First-principles data

Formula & Case & Functional & Remark & Result \\
\hline
H_i defect in amorphous In-Ga-Zn oxide, cation ratio In:Ga:Zn = 1:4:1 & Fermi level at the conduction band minimum, against ½H2 & HISS & a learned potential made the glass; the activation energy is too high, to judge by measurements & standard deviation over samples of the lowest formation energy plus long-range migration barrier, charge +1 0.16 eV \\
V_O in a-In-Ga-Zn-O (In:Ga:Zn = 4:1:1) & Fermi level at the conduction band minimum, against ½O2 & HISS & a learned potential made the glass; not checked against measurements & standard deviation over samples of the lowest formation energy plus long-range migration barrier, charge +2 0.25 eV \\